Computed values

Hg4BeSe5 (I-4), temperature: 600, phases: crystal by r2SCAN+rVV10 → volume of the crystal at 600 K from ab initio molecular dynamics 26.27 Å3/atom